We ran HSE06 on r²SCAN geometries on an O atom (bonded to 1 In, 1 Ga and 2 Zn; 2.44 Å from the defect) at an O vacancy holding two H (charge 0; as two H on metals; the missing O was bonded to 3 In and 1 Zn; nearest metals In at 2.0 Å, In at 2.1 Å, Zn at 2.5 Å, In at 2.6 Å and Zn at 3.2 Å) in amorphous In-Ga-Zn oxide (In:Ga:Zn = 2:1:3) (remark: such values missed their lab check; a learned potential made the glass) and found that its ¹⁷O NMR quadrupolar coupling parameter C_Q is 1.96 MHz.
When the reaction Sn-O + HF → Sn-F + H-O of one molecule with one Sn-O bond in non-crystalline ZnSnO3 (one bond selected for low ETS, r = 2.05 Å, CN(attacked Sn) = 6 O, CN(leaving O) = 3 Sn, θ(Sn–O–Sn) = 109° and 144° relative to the bond) is calculated with r²SCAN on r²SCAN+rVV10 geometries (remark: the same calculation in r2SCAN+rVV10 missed its lab check on reaction energies; a learned potential made the glass; other bonds change too; the search is unsure in glasses with a metal; the attacked bond doesn't fully break; the energy may include a settling of the glass), the energy of reaction from the separated gas molecule and glass, negative when energetically favored is 0.07 eV.
When Si dangling-bond defect of the Si_2O≡Si type near the interface of HfSiO4 on Si(001) (0.7 Å into the Si from interface 1, the upper (001) face of Si against HfSiO4, total charge 0, reaction: Si• + H2 → Si-H + H) is calculated with r²SCAN+rVV10 (remark: one path at one site in one model; the same calculation in HSE06 missed its lab check), the asymptotic reaction energy (separated reactants to separated products) is 1.08 eV.
When the reaction Sn(NMe2)4 → Sn(NMe2)3* + NMe2* (dissociative adsorption) on anatase TiO2(101) without adsorbates (A_cell = 1.16 nm²) is calculated with r²SCAN+rVV10 (remark: charges from the smooth valence density), the Σq_Bader over the gas-derived atoms, products adsorbed is 0.38 e.
We ran HSE06 ΔSCF on r²SCAN+rVV10 geometries on an O atom (in C4H12NO3Si; bonded to O and C; accepting an H bond from O) of the adsorbed product of the step O-SiH2(NEt2)* + O3 → O-SiH2(NEtCHMe-OOOH)* (earlier: SiH2(NEt2)2 binds at O-H and loses NEt2 as HNEt2) on hydroxylated α-cristobalite SiO2(101) (single silanols, 4.9 OH/nm²) (at a coverage of 0.61/nm²) (remark: not checked against measurements; the product may have lower forms; less sure, as electrons probably drifted into a level that the hole pulls down) and found that its O 1s binding energy minus that of O bonded to O in gaseous O3 is -2.53 eV.
When an O atom (bonded to 4 In; 3.41 Å from the defect) at an O vacancy (charge 0; the missing O was bonded to 2 In and 1 Ga; nearest metals Ga at 1.6 Å, In at 1.9 Å, In at 2.6 Å, Ga at 3.1 Å and In at 3.6 Å) in non-crystalline In-Ga oxide of metal composition In:Ga = 2:1 is calculated with r2SCAN meta-GGA (remark: such values missed their lab check; a learned potential made the glass), the ¹⁷O NMR quadrupolar coupling parameter C_Q is 1.51 MHz and the η (EFG) is 0.69.
When the second transition state in the aqueous cleavage of the Ge-O bond of Ge(GeH3)3-OH (a cluster model of germanium) by OH⁻ (3 further explicit waters, etchant at 1 mol/L, associative path; at this point: Ge-O breaks and H transfer) is calculated with B3LYP-D4/C-PCM, the d(Ge–O) for the bond to the leaving group is 2.784 angstrom and the imaginary frequency magnitude is 860 cm⁻¹.
We ran r²SCAN+rVV10 on a surface Y atom (bonded to 5 O, and to O of the adsorbate; 1.5 Å below the adsorbate-free surface's top heavy atom; one of 2 alike) beside reacted acetic acid (split into C2H3O2 (on Y) and H (on O)) on Y2O3(111) (bixbyite, hydroxylated, bridging OH: 3.1 nm⁻²) (at a coverage of 0.52/nm²) (remark: other products may be lower) and found that its shortest Y-O bond distance is 2.17 angstrom, its maximum Y–O bond length is 2.48 angstrom and its length of the Y-O bond to the adsorbed species is 2.39 angstrom.
We ran r²SCAN+rVV10 on ZrO2 in the tetragonal P42/nmc structure with La replacing 6.25% of the cations and F replacing 3.12% of the anions (unstressed, disorder represented by a single Zr30La2O62F2 quasirandom cell) (remark: this method missed its lab check) and found that its total energy difference with respect to the polar Pca2_1 polymorph is 17.5 meV per formula unit.
When a Ta dopant on a Zr site paired with a Cl dopant on an O site in monoclinic ZrO2 (P21/c, No. 14) (charge +1, spin 1/2, on the O site with 3 Zr at a mean 2.09 Å, about C1 symmetry, nucleus: Zr with 7 O at 2.05 to 2.26 Å, 3.49 Å from the atom with the most spin) is calculated with DD-PBE0 on HSE06 geometries (remark: hardly checked against measurements for such a metal; the isotropic part is numerically unsure by about 3 MHz; the isotropic part lacks core polarization), the ⁹¹Zr isotropic hyperfine coupling constant is -8.03 MHz.
We ran DD-PBE0 on HSE06 geometries on an In dopant on a Hf site in polar orthorhombic HfO2 (Pca21, No. 29) (charge 0, spin 1/2, about C1 symmetry, nucleus: O with 1 In at 2.07 Å and 2 Hf at 2.08 to 2.14 Å, 2.91 Å from the atom with the most spin) (remark: a lower, rearranged state exists; the electron may be partly the host's own) and found that its isotropic part of the ¹⁷O hyperfine tensor is -3.93 MHz, its ¹⁷O anisotropic HFCC A_aniso (A∥ = A_iso + 2A_aniso) is -5.15 MHz, its ¹⁷O CQ is -3.31 MHz and its net unpaired spin inside the atomic Voronoi polyhedron is 0.028 electrons.
We ran r²SCAN-D4//ωB97X-D3(BJ) on the gas-phase oxidative addition of CH3OH to Mo(C6H6)(CO)2 to form MoH(C6H6)(CH3O)(CO)2 (remark: the same calculation in ωB97M-V missed its lab check on activation energies) and found that its singlet TS enthalpy relative to isolated reactants (T = 298 K) is -6.4 kJ/mol.
We ran r2SCAN meta-GGA on a Ti dopant on a Zn site in ordered ZnSe0.25S0.75 (P-43m, No. 215) (ordered alloy) (remark: the spin is unsure) and found that its no. of unpaired e⁻ (charge +2) is 0.0, its no. of unpaired e⁻ (charge +1) is 1, its no. of unpaired e⁻ (charge 0) is 2, its Ti local moment for q = +1 (PAW sphere) is 0.90 Bohr magnetons and its Ti local moment for q = 0 (PAW sphere) is 1.60 Bohr magnetons.
When La at an Ti site in a-Ti47N33O20 (averaged over sites) is calculated with RPBE on r²SCAN geometries (remark: not checked against measurements; a learned potential made the glass; only 1 site gave a value; sites were chosen for an easy hop of the host's atom), the binding energy of the solute–V_Ti pair at neighbouring sites (positive = bound) is 0.74 eV, the barrier to jump into a neighbouring Ti vacancy is 0.66 eV and the activation energy offset from titanium self-diffusion by vacancy hopping (migration energy difference minus vacancy binding energy) is -1.23 eV.
When gallium substituting for silicon near the interface of amorphous SiO2 on amorphous InGaZnO4 (layer: amorphous SiO2, distance from interface 1: 1.9 Å, bonded atoms: 4 O) is calculated with r2SCAN meta-GGA (remark: one site in one model; the same calculation in HSE06 missed its lab check), the thermodynamic charge-state transition energy (0/-1) measured from the valence band top of amorphous InGaZnO4 is 0.67 eV.
When one HF molecule in non-crystalline As2Se3 (deepest energy well in a single cell, centered 2.92 Å from the closest atom of the undisturbed matrix, with a closest contact of 2.23 Å between H and Se) is calculated with rev-vdW-DF2 on r²SCAN+rVV10 geometries (remark: not checked against measurements; a learned potential made the glass), the dissolution energy (referenced to the free gas, negative if favorable) is -0.49 eV.
When 1L CuInP2Se6 (CuInP2S6 prototype) (Pup state at a biaxial strain of +1%, relaxed from a polar geometry) is calculated with DFT-LDA (remark: the same calculation in r2SCAN+rVV10 missed its lab check), the upward off-centering of the mobile cation from the layer center is 1.299 angstrom.
When an N dangling bond (backed by three Al) near the interface of Al2O3 on Al0.25Ga0.75N(0001) (1.1 Å into the Al0.25Ga0.75N from interface 2, the N face, (000-1), of Al0.25Ga0.75N against Al2O3, total charge 0, reaction: N-H + H′2 → N-H′ + HH′) is calculated with r²SCAN+rVV10 (remark: one path at one site in one model; not checked against measurements), the initial-state energy EIS referenced to the isolated neutral passivated dangling bond and H2(g) is 0.85 eV, the TS energy vs. isolated neutral passivated site + H2(g) is 2.82 eV and the EFS relative to isolated neutral passivated site + H2(g) is 0.85 eV.
When the etch step (*N)2(*NH)SiH + HF(g) + HF(g) → (*N)2(*NH)SiF + HF(g) + H2(g) (HF replacing H, with a second HF as the proton's relay) on β-Si3N4(0001) surface with 6.0 Si-H and 6.0 NH groups per nm² (A_cell = 1.50 nm²) is calculated with rev-vdW-DF2//r²SCAN+rVV10 (remark: not checked against measurements), the co-adsorption energy of the two reactant molecules (negative if bound) is -0.98 eV, the energy of reaction for infinitely separated reactants and products is -1.49 eV, the adsorbed product complex energy with respect to the isolated reactants is -1.90 eV and the E_des (both gaseous products together) is 0.41 eV.
When the aqueous cleavage of the Si-Si bond of SiH-Si at a corner of a ten-atom cage cut from silicon and capped with H, as on a (111) face (a cluster model of silicon) by F⁻ with NH4⁺ (3 additional explicit water molecules, 1 M preassociated etchant, direct pathway without adduct formation) is calculated with LC-ωPBE-D3(BJ)/SMD//B3LYP-D4 (remark: this method missed its lab check), the Gibbs free energy of the reactant complex relative to the separated reactants at 25 °C is 24.1 kJ/mol, the Gibbs energy with respect to the infinitely separated reactants of the intermediate with the bond cleaved and a new group attached to the centre at 25 °C is 117.6 kJ/mol, the Gibbs free energy ΔG at 25 °C of the second transition state, in which the Si–O bond forms and hydrogen is transferred, referenced to infinitely separated reactants is 130.2 kJ/mol and the ΔGPC relative to isolated reactants (T = 25 °C) is 20.9 kJ/mol.
When the aqueous cleavage of the Si-As bond of SiF3-AsH2 (a cluster model of arsenic-doped silicon) by HF (explicit solvation by 3 further H2O, 1 mol dm⁻³ etchant, by an associative mechanism) is calculated with DLPNO-CCSD(T)/CBS//B3LYP-D4 plus ωB97M-V/SMD solvation (remark: this method missed its lab check; a structure keeps a stray imaginary mode), the ΔGPC relative to isolated reactants (T = 25 °C) is -66.7 kJ/mol.
We ran r²SCAN+rVV10 on the etch step *Ga + *SbH2 + HCl(g) → *Ga-Cl + SbH3(g) (HCl turning SbH2 into SbH3; once the site has reacted with 2 HCl) on GaSb(110) (clean surface) (A_cell = 1.58 nm²) (remark: the saddle covers only a later part of the step; so low a frequency is only rough) and found that its transition-state imaginary frequency ν‡ (lower limit) is 179 cm⁻¹.
We ran optB88-vdW//rev-vdW-DF2 on the elementary step IrO3* + * → IrO2* + O* on Ir(100) (remark: this method puts whole depositions too far uphill) and found that its reaction energy relative to isolated adsorbed species, without coadsorbate interactions is -1.05 eV.
When a surface Pd atom (bonded to 9 Pd, and to Xe of the adsorbate; level with the adsorbate-free surface's top heavy atom) beside reacted XeF2 (split into Xe (on Pd) and 2 × F (on Pd)) on uncovered (111) face of palladium (at a coverage of 0.95/nm²) is calculated with RPBE ΔSCF on r²SCAN+rVV10 geometries (remark: its lab check passed, but had no case like this; other products may be lower), the Pd 3d5/2 core-level binding energy (CLBE, Fermi-level reference, aligned to one measured peak) is 334.90 eV and the Pd 3d5/2 binding energy shift relative to the substrate peak is -0.19 eV.
We ran HSE06 on r²SCAN geometries on an In atom (neighbours O at 2.06, 2.17, 2.19, 2.26, 2.28 and 2.34 Å; nearest metal Zn at 3.19 Å; 4.65 Å from the defect) at an O vacancy with one H 3.3 Å away (charge 0; as H on metal; the missing O was bonded to 1 Ga and 3 Zn; the metals nearest to the vacant site are Ga at 1.7 Å, In at 1.9 Å, Zn at 2.2 Å, Ga at 3.3 Å and In at 3.8 Å) in amorphous In-Ga-Zn oxide (In:Ga:Zn = 3:2:1) (remark: not checked against measurements; a learned potential made the glass; this method's Ga and In couplings were 30 to 70% too small in two measured radicals; the isotropic part lacks core polarization; this form is never the stable one in HSE06) and found that its a_iso(¹¹⁵In) is 42.7 MHz, its ¹¹⁵In A-tensor principal value (smallest by absolute value) is 40.1 MHz, its principal value of A(¹¹⁵In) with the second-largest magnitude is 40.3 MHz and its ¹¹⁵In A-tensor principal value (largest by absolute value) is 47.7 MHz.
We ran r²SCAN + a Boltzmann size-effect model on HfAu3 (Pmmn) ((010) top surface, current in that plane and perpendicular to [100], single crystal with fully diffuse surfaces, with the a axis shorter than b) (remark: not checked against measurements; its bulk resistivity comes from a calculation that missed its lab check) and found that its line resistivity at 295 K (5 nm CD, aspect ratio 1) is 76.6 μΩ cm, its line resistivity at 295 K (10 nm CD, aspect ratio 1) is 55.3 μΩ cm and its line resistivity at 295 K (20 nm CD, aspect ratio 1) is 44.5 μΩ cm.
We ran HISS + transition-state theory with a kT/h prefactor on a regular O atom near the interface of SiO2 on 4H-SiC(1-100) (1.1 Å into the amorphous SiO2 from interface 1, total charge +1, reaction: H in a bond of the channel → H on the interface's O) (remark: one path at one site in one model; not checked against measurements) and found that its log10(kf/s⁻¹) with zero-point energy correction at 125 °C is -2.8, its log10(kf/s⁻¹) with zero-point energy correction at 400 °C is 3.8, its log10(k_rev/s⁻¹) with zero-point energy correction at 125 °C is -12.9 and its log10(k_rev/s⁻¹) with zero-point energy correction at 400 °C is -2.1.
We ran r²SCAN+rVV10 on the reaction 1/2 F2(g) → F(surface) on F-adsorbed HfN(100) (θ = 9.8 F/nm², initially adsorbate-free surface) (0.81 nm² slab cell) (remark: not checked against measurements; a rebuilt layer, which a real surface needn't reach; r2SCAN+rVV10's magnetism here may be an artefact) and found that its mean ΔE_rxn from zero up to this coverage is -5.28 eV and its mean ΔE_rxn from 7.4 nm⁻² up to this coverage is -5.10 eV.
We ran PBEsol on r²SCAN geometries on a Zn dopant on a Nb site in NbN (P-6m2, No. 187) (rich limits from the elemental reference phases or the onset of spontaneous vacancy formation, neglecting secondary compound phases) (remark: not checked against measurements) and found that its defect formation energy of dissolved Zn, Nb-rich chemical potentials, bulk Zn reference is 4.06 eV and its defect formation energy of dissolved Zn, N-rich chemical potentials, bulk Zn reference is 1.40 eV.
We ran PBE0-D3(BJ)/SMD//B3LYP-D4 on the reaction of HF with Zr(OH)2F–OZr(OH)3 (model compound for ZrO2) that cleaves the Zr–O linkage in aqueous solution (microsolvated by 3 extra waters, 1 mol/L etchant, metal binds the entering ligand first) (remark: this method missed its lab check; includes the metal's uptake of water; the metal may hold too few waters; forms with a further bridge, which can be much lower, were left out) and found that its relative Gibbs energy of TS1 (Zr-F formation, 25 °C, separated reactants taken as zero) is -36.8 kJ/mol, its relative free energy ΔG of IM1 at 25 °C (bond still intact, new ligand other than water at the metal centre, separated reactants taken as zero) is -98.2 kJ/mol, its Gibbs free energy of TS2 (2 H transfers) relative to the separated reactants at 25 °C is -54.9 kJ/mol, its G_rel of intermediate 2 after coordination of a new non-water ligand to the metal and before bond cleavage (25 °C, reference: separated reactants) is -100.9 kJ/mol and its G_rel of the 3rd TS (Zr-O bond-breaking step, T = 25 °C, zero at isolated reactants) is -57.9 kJ/mol.
When an O atom (bonded to 2 Ga and 1 Zn; 3.58 Å from the defect) at interstitial H (charge +1; as a hydroxyl; nearest metals Ga at 2.4 Å, Zn at 2.6 Å, In at 2.7 Å, Ga at 3.2 Å and Zn at 3.3 Å) in a-InGaZnO4 at a low density of 4.75 g/cm³ is calculated with r2SCAN meta-GGA (remark: not checked against measurements; a learned potential made the glass; includes a lasting rearrangement of the glass; without the cell's charged background, about 0.2 eV higher per unit of positive charge; with the core hole its sign may differ), the initial-state O 1s core-level shift (CLS) from the mean O binding energy in the defect-free film is -0.04 eV and the initial-state ΔBE(O 1s) vs. the same atom without the defect is -0.28 eV.
We ran HSE06 on r²SCAN geometries on an In atom (bonded to 6 O; 2.48 Å from the defect) at interstitial H (charge -1; as a hydroxyl; nearest metals In at 2.5 Å, In at 2.6 Å, In at 2.7 Å, In at 2.8 Å and In at 2.9 Å) in amorphous In2O3 (a-In2O3) (remark: such values missed their lab check, which had only other elements; a learned potential made the glass; it may ionize in a larger cell; metals trap two of the electrons, and in HSE06 such forms are almost never as stable as charge +1; includes a lasting rearrangement of the glass) and found that its ¹¹⁵In nuclear quadrupole coupling constant (C_Q) is 139 MHz.